crystal; space group; system; experimental value; functional; result
Sc6Al2ON; Fm-3m, cubic; -; -; DFT-r2SCAN; "principal EFG component Vzz at the Sc site -4.73 ×10²¹ V/m²; EFG asymmetry parameter η at the Sc site 0.00; Sc quadrupolar coupling constant CQ (absolute value) 25.2 MHz; max. NQR freq. (Sc) 5.39 MHz; principal EFG component Vzz at the Al site 0.00 ×10²¹ V/m²; principal EFG component Vzz at the O site 0.00 ×10²¹ V/m²"
chromium(III) sulfate; P21/c, monoclinic; -; Cr2(SO4)3 (R-3): density = 3.012 g/cm³ (powder); r2SCAN+U; "convex hull distance ΔE_hull 0.0 meV/atom; mass density 3.25 g/cm^3"
Ba5In4Te4Se7; Imm2, orthorhombic; -; -; r2SCAN+rVV10; "theoretical smallest direct gap 1.45 eV; bandgap calculated with spin–orbit coupling (SOC) 1.35 eV"
La3PSe2; C2/c, monoclinic; -; -; DFT-HSE06; theoretical band-gap energy 0.00 eV
K2TlNbBr8; P-1; -; -; r2SCAN+rVV10; cell volume per atom 33.1 Å³ per atom
CaLaN; P4/nmm; -; -; r2SCAN+rVV10; "λ at the reflectance dip 490 nm; reflectance at the dip 18 %"
magnesium gold germanide Mg2Au8Ge; Immm, orthorhombic; -; -; DFT-r2SCAN; formation energy -0.24 eV per atom
CdC2O2N2H6I2; P-1; -; -; r2SCAN+rVV10 shifted to the HSE06 gap; "direct absorption edge (α = 1 μm⁻¹) 4.68 eV; theoretical onset–gap separation (E_onset − E_gap) 0.65 eV; direct absorption edge (α = 10 μm⁻¹) 5.02 eV; absorption coefficient at 589 nm from direct transitions 0.00 per μm; maximum theoretical PV efficiency for a 0.5-micrometer-thick absorber (direct absorption only) 0.0 %"
lanthanum nickel iridium silicide La2Ni3IrSi4; P4mm, tetragonal; -; -; DFT-r2SCAN; "average Bader charge of La 1.56 e; average Bader charge of Ni -0.58 e; average Bader charge of Ir -1.99 e; average Bader charge of Si 0.15 e"
La3P2Se; P-3m1; -; -; r2SCAN+rVV10; "bare plasma frequency ωpl 3.33 eV; Fermi velocity vF (rms) 6.68 ×10⁵ m/s; product of electrical resistivity ρ and carrier mean free path λ 30.2 ×10⁻¹⁶ Ω m²; minimum plasma frequency 2.47 eV; plasma frequency along the direction where it is highest 3.69 eV; ρ × λ (best axis) 25.0 ×10⁻¹⁶ Ω m²"
cesium strontium nickel fluoride Cs3SrNi2F9; P-3m1, trigonal; -; -; r2SCAN+U; formation energy -2.97 eV per atom
Sc-Mg-Pd-Ga compound ScMgPd2Ga2; P-3m1, trigonal; -; -; DFT-r2SCAN; "distance between the nearest palladium and gallium atoms 2.53 angstrom; distance between the nearest magnesium and palladium atoms 2.91 angstrom; distance between the nearest scandium and gallium atoms 2.96 angstrom"
Sr-Pd-Pt-Sn compound SrPdPtSn2; I-4m2, tetragonal; Mössbauer signal from 119Sn nuclei; -; DFT-r2SCAN; "isomer shift (IS) at the Sn site relative to CaSnO3 or SnO2 1.82 mm/s; quadrupole splitting ΔEQ of Sn -0.78 mm/s; principal EFG component Vzz at the Sn site 9.23 ×10²¹ V/m²; EFG asymmetry parameter η at the Sn site 0.32"
europium osmium boride EuOs4B4; P42/n, tetragonal; -; -; DFT-r2SCAN; "bare plasma frequency ωpl 1.93 eV; Fermi velocity vF (rms) 1.68 ×10⁵ m/s; product of electrical resistivity ρ and carrier mean free path λ 24.3 ×10⁻¹⁶ Ω m²; minimum plasma frequency 1.92 eV; plasma frequency along the direction where it is highest 1.93 eV; ρ × λ (best axis) 23.9 ×10⁻¹⁶ Ω m²"
Ba2ZnO2F2; I4/mmm, tetragonal; -; -; DFT-r2SCAN; cell volume per atom 16.4 Å³ per atom
La-Ni-Ir compound La8NiIr5; I-4, tetragonal; -; -; DFT-r2SCAN; "distance between the nearest lanthanum and iridium atoms 2.85 angstrom; distance between the nearest lanthanum and nickel atoms 2.87 angstrom"
Ba-Ag-Ga compound Ba8Ag2Ga; Cm, monoclinic; -; -; DFT-r2SCAN; magnetic moment per atom 0.03 Bohr magnetons per atom
Rb2Tl2SnBr6; C2/m; -; -; r2SCAN+rVV10; cell volume per atom 38.3 Å³ per atom
sodium lithium rhodium hydride NaLi2RhH6; P-3m1, trigonal; -; -; r2SCAN shifted to the HSE06 gap; "direct absorption edge (α = 1 μm⁻¹) 4.97 eV; theoretical onset–gap separation (E_onset − E_gap) 1.05 eV; direct absorption edge (α = 10 μm⁻¹) 5.57 eV; absorption coefficient at 589 nm from direct transitions 0.00 per μm; maximum theoretical PV efficiency for a 0.5-micrometer-thick absorber (direct absorption only) 0.0 %"
Sc-Zr-Ir compound ScZr3Ir2; Pmc21, orthorhombic; -; -; DFT-r2SCAN; "imaginary part of the dielectric constant due to interband transitions at 0.5 eV 51; imaginary part of the dielectric constant due to interband transitions at 0.75 eV 30; imaginary part of the dielectric constant due to interband transitions at 1 eV 26; imaginary part of the dielectric constant due to interband transitions at 1.25 eV 23; imaginary part of the dielectric constant due to interband transitions at 1.5 eV 22; imaginary part of the dielectric constant due to interband transitions at 2 eV 18"
Sc2Co2Si2C; C2/m; -; -; DFT-r2SCAN; "number of 3d electrons per scandium atom in filled states 1.9; occupied Sc 3d band center relative to the Fermi level -2.59 eV; number of 3d electrons per cobalt atom in filled states 7.9; occupied Co 3d band center relative to the Fermi level -2.69 eV; number of 3p electrons per silicon atom in filled states 3.1; occupied Si 3p band center relative to the Fermi level -3.78 eV"
Ba-Au-Zn compound BaAuZn2; Cmcm, orthorhombic; -; -; DFT-r2SCAN; "spectral width of the indefinite-permittivity range 0.00 eV; absorptive part ε2 of the interband dielectric function averaged from 800 to 2500 nm 37"
cesium sodium lanthanum fluoride CsNaLaF5; C2/c, monoclinic; -; -; DFT-r2SCAN; "average Bader charge of Cs 0.92 e; average Bader charge of Na 0.91 e; average Bader charge of La 2.34 e; average Bader charge of F -0.83 e"
Rh-Cu-Ga compound Rh4CuGa3; Pmmm, orthorhombic; -; -; DFT-r2SCAN; "R(450 nm) 50 %; R(550 nm) 52 %; R(633 nm) 54 %; R(650 nm) 54 %"
K3Tm3US8; R-3m; -; -; r2SCAN+rVV10; "distance between the nearest thulium and sulfur atoms 2.70 angstrom; distance between the nearest uranium and sulfur atoms 2.72 angstrom; distance between the nearest potassium and sulfur atoms 3.17 angstrom"
Cs2GeO2S; C2/m, monoclinic; -; -; r2SCAN+rVV10; "convex hull distance ΔE_hull 32 meV/atom; atomisation energy per atom 4.08 eV per atom; mass density 4.18 g/cm^3"
KPSe2S; Immm, orthorhombic; -; -; r2SCAN+rVV10; "average Bader charge of K 0.84 e; average Bader charge of P 0.84 e; average Bader charge of Se -0.53 e; average Bader charge of S -0.62 e"
Ca-Al-Sn compound Ca5Al2Sn5; C2/m, monoclinic; Mössbauer signal from 119Sn nuclei; -; DFT-r2SCAN; mean isomer shift δ with respect to CaSnO3 or SnO2 2.02 mm/s
Pd-Cu-Sn compound Pd9CuSn2; P4/mmm, tetragonal; -; -; DFT-r2SCAN; "Pd 4d partial density of states at the Fermi level per eV per Pd atom 0.81; Cu 3d partial density of states at the Fermi level per eV per Cu atom 0.40; Sn 5s partial density of states at the Fermi level per eV per Sn atom 0.15; Sn 5p partial density of states at the Fermi level per eV per Sn atom 0.27"
NaC2O3N2H3; P21/m, monoclinic; -; -; DFT-HSE06; "theoretical smallest direct gap 3.15 eV; bandgap calculated with spin–orbit coupling (SOC) 3.15 eV"
calcium palladium gallium silicide Ca3PdGa3Si2; P-62m, hexagonal; -; -; DFT-r2SCAN; "λ at the reflectance dip 700 nm; reflectance at the dip 51 %"
francium beryllium sulfide Fr2Be3S4; Ibam, orthorhombic; -; -; r2SCAN+SOC; "spin splitting of the valence band 0.00 meV; linear spin-splitting coefficient for holes 0.00 eV Å; SOC-induced conduction-band spin splitting 0.00 meV; linear spin-splitting coefficient of the conduction band 0.00 eV Å"